DFT results

At the B2GP-PLYP-D3(BJ)//ωB97X-D3(BJ) level, the gas-phase dissociative ionization e⁻ + ZnEt(iBu) → Zn(iBu)⁺ + C2H5 + 2 e⁻ (remark: not checked against measurements) shows a thermochemical threshold energy at 0 K of 9.46 eV.

At the r2SCAN level, an O atom (bonded to 2 In and 1 Ga; 3.63 Å from the defect) at an O vacancy holding one H (charge +1; as H on metal; the missing O was bonded to 2 In and 2 Zn; nearest metals Zn at 1.9 Å, In at 2.0 Å, In at 2.4 Å, Zn at 2.5 Å and Zn at 3.8 Å) in glassy InGaZnO4 (remark: not checked against measurements; a learned potential made the glass; without the cell's charged background, about 0.2 eV higher per unit of positive charge; with the core hole its sign may differ) shows an initial-state O 1s binding-energy shift (relative to its element's mean in the defect-free film) of 0.22 eV and an initial-state O 1s binding-energy shift (relative to the same atom without the defect) of 0.02 eV.

At the optB88-vdW//rev-vdW-DF2 level, the reaction Ru(Me-amd)(CO)* → Ru(CO)* + Me-amd* on Ru(0001) precovered with 9.8 O per nm² (1.02 nm² cell, Me-amd: N,N'-dimethylacetamidinate) (remark: this method puts whole depositions too far uphill) shows a reaction energy (each species adsorbed separately) of 0.16 eV.

At the r2SCAN-D4//ωB97X-D3(BJ) level, the gas-phase reaction Mo(cyclo[CH2CHCHCHCHCHCH])(CO)2 + SiH(OSiH3)3 → MoH(cyclo[CH2CHCHCHCHCHCH])(Si(OSiH3)3)(CO)2 (second reactant: a molecular model of a hydride; surface modeled: silica) (remark: not checked against measurements; the bond is only partly broken in the product) shows a reaction enthalpy at 298 K of -122.8 kJ/mol.

At the PBEsol on rescaled r2SCAN geometries level, a N_i center in aluminium [Fm-3m, cubic] (p(NH3) = p(H2) = 1 bar, assuming no compound formation) (remark: the same calculation in r2SCAN missed its lab check on heats of solution; beyond the dilute limit, so only a formal value) shows a log10 of the solubility in N atoms per host atom (100 °C) of 0.8, a log10 of the solubility in N atoms per host atom (400 °C) of 1.1 and a log10 of the solubility in N atoms per host atom (800 °C) of 1.4.

At the r2SCAN+rVV10 level, a Hf atom (bonded to 4 Cl, and to 2 Ir of the surface) of intact adsorbed HfCl4 on clean Ir(111) (θ = 0.98 nm⁻²) shows a shortest bond length Hf-Cl of 2.33 Å, a longest bond length Hf-Cl of 2.51 Å, a shortest bond length Hf-Ir (to the surface) of 2.54 Å, a longest bond length Hf-Ir (to the surface) of 3.02 Å and a height above the adsorbate-free surface's top heavy atom of 2.4 Å.

At the r2SCAN+rVV10 level, bis(ethylcyclopentadienyl)ruthenium adsorbed on a full inhibitor layer of trichloro(propyl)silane (bound by Si(nPr)Cl3 → SiC3H7Cl2* + Cl*; 2.0 per nm²) on clean Cu(111) (surface cell area 1.48 nm²) (remark: not checked against measurements) shows a molecular adsorption energy (negative if bound) of -0.85 eV.

At the PBEsol on HSE06 geometries level, a Fe_Si center in β-trisilicon tetranitride (charge -2, spin 2, about Cs symmetry, nucleus: Fe with 4 N at 1.95 to 1.97 Å, part of the defect and with the most spin) (remark: transition-metal guests' couplings missed their lab check; the orbital term is left out, and may be large) shows an isotropic ⁵⁷Fe hyperfine coupling a of -11.9 MHz and an axial ⁵⁷Fe hyperfine coupling b (A∥ = a + 2b) of -4.74 MHz.

According to r2SCAN+rVV10, one Cr atom on unsupported monolayer h-BN with a hole formed by removing one N and its three neighbours, its 6 rim atoms replaced with O (at its adsorption site) (remark: this method missed its lab check) has a distance from the sheet's mid-plane of 1.51 Å.

At the HSE06 level, Zn and Ti co-doped wurtzite Al0.67Sc0.33N (2.08% and 2.08% of cation sites, respectively) (fully relaxed Al30Sc16TiZnN48 supercell, one special quasi-random structure) (remark: the same calculation in r2SCAN+rVV10 missed its lab check) shows an electromechanical coupling kt² of 22.9 %.

At the rev-vdW-DF2//r2SCAN+rVV10 level, the reaction Cl(surface) + 1/2 F2(g) → F(surface) + 1/2 Cl2(g) on Si0.5Ge0.5(100)-(2×1), one Cl per dimer atom, with 1.6 Cl per nm² then replaced by F (1.23 nm² supercell) (remark: r2SCAN+rVV10 missed its lab check on metals; one random arrangement of the alloy) shows a mean reaction energy (from zero up to this coverage) of -1.97 eV.

At the r2SCAN+rVV10 level, an unsupported (0001) nanosheet of 6 cation layers taken from the wurtzite polymorph of AlN (P6_3mc) (2×2 cell, with 1 × (N³⁻ added on the positive face and N³⁻ taken off on the negative face) per 33 Å² cell) (remark: not checked against measurements) shows a mean bond length of N bound to 3 cations (at the polarization's negative face) of 1.79 Å and a mean Bader charge of N bound to 3 cations (at the polarization's negative face) of -2.31 e.

According to CCSD(T)//PBE0-D3(BJ), the gas-phase reaction Si2H6 + HF → SiH3F + SiH4 (remark: not checked against measurements; the barrier from the reactants' complex may be much higher) has an activation enthalpy at 298 K (one step, from separated reactants) of 156.0 kJ/mol.

According to transition-state theory on rev-vdW-DF2//r2SCAN+rVV10, WF6 adsorbed on clean Mo(110) (lateral cell area 1.12 nm², under 10 Pa of gas) (remark: this method missed its lab check on desorption; the adsorbed molecule has a nearly broken bond) has a log10 of the equilibrium fractional coverage by the intact molecule, ignoring reactions (250 °C) of 0.0.

According to r2SCAN+rVV10//rev-vdW-DF2, the dissociation step *SiHN(CH3)2 → *N(CH3)2 + *SiH on the (111) facet of NiSi terminated by both Ni and Si (remark: not checked against measurements) has a reaction energy (each species adsorbed separately) of -0.43 eV.

At the rev-vdW-DF2//r2SCAN+rVV10 level, the removal of one surface atom as GeBr(g) on clean p(2×2)-reconstructed Ge(100) surface with asymmetric (buckled) dimers after uptake of 3.1 HBr/nm² (1.28 nm² supercell) (remark: not checked against measurements; an upper bound) shows a removal energy (at the easiest site found, with any ligands taken from the surface) of 4.39 eV.

According to r2SCAN+rVV10//rev-vdW-DF2, SiBr3CH3* → SiBr2CH3* + Br* on the Si-terminated C54-TiSi2(111) surface (remark: not checked against measurements) has a reaction energy (each species adsorbed separately) of -0.64 eV.

According to r2SCAN+rVV10, one Cr atom on free-standing monolayer 1H-WS2 with two neighbouring S vacancies in the upper face (where it lands from below) (remark: this method missed its lab check) has a height above the sheet's mid-plane of -3.01 Å.

According to DD-RSH-CAM, interstitial Zn in rutile TiO2 [P42/mnm] (remark: a lower state may be missing; this method missed its lab check on levels) has an emission width at 300 K (hole capture at charge +1) of 0.74 eV.

At the r2SCAN+rVV10//rev-vdW-DF2 level, RuCl(CO)2* → RuCl(CO)* + CO* on Ru/Si-terminated RuSi(110) with the CsCl structure (remark: this method puts whole depositions too far uphill) shows a reaction energy (each species adsorbed separately) of -0.10 eV.

At the r2SCAN+rVV10 level, silicon replacing hafnium paired with a vacancy of oxygen at the 180-degree domain wall on (010) in polar orthorhombic (Pca21) HfO2 (tetragonal distortion in antiphase across a Pbca-like boundary, polar layers not offset, net charge 0, pair at nonpolar parent coordinates (0, 0, 0) and (0.25, -0.25, 0.25), O site of coordination number 3, 53 Å² of boundary per pair) shows a shortest bond of Si (at its best place at the wall) of 1.67 Å, a Bader charge of Si (at its best place at the wall) of 3.30 e, a shortest bond of Si (in its preferred domain) of 1.67 Å and a Bader charge of Si (in its preferred domain) of 3.30 e.

At the ωB97M-V/SMD//B3LYP-D4 level, the aqueous cleavage of the Si-O bond of SiF3-OSi(CH3)3 (a cluster model of a silylated oxide or low-k film) by F⁻ (3 additional explicit water molecules, 1 M etchant, associative mechanism) (remark: this method missed its lab check) shows a Gibbs energy of the product complex relative to the separated reactants (25 °C) of -8.3 kJ/mol.

At the PBEsol ΔSCF on HSE06+D3(BJ) geometries level, an O atom (bonded to 4 Sn at 2.18 to 2.24 Å; 7.6 Å into the SnO from the interface) in a stack of a-Al2O3/SnO(001) heterostructure (remark: atoms' shifts narrowly missed their lab check; one small model of the interface) shows a core-level O 1s binding-energy shift (relative to the mean line inside the SnO) of 0.00 eV, an initial-state part of the O 1s shift (relative to the mean line inside the SnO) of 0.00 eV and a final-state (screening) part of the O 1s shift (relative to the mean line inside the SnO) of 0.00 eV.

At the HSE06 ΔSCF on r2SCAN geometries level, a Ga atom (neighbours O at 1.83, 1.85, 1.87 and 1.88 Å; nearest metal In at 2.95 Å) in amorphous oxide with a metal composition of In:Ga:Zn = 2:1:1 (defect-free, melt-quenched sample 3) (remark: not checked against measurements; a learned potential made the glass) shows a core-level Ga 2p binding-energy shift (relative to its element's mean in the defect-free film) of 0.43 eV.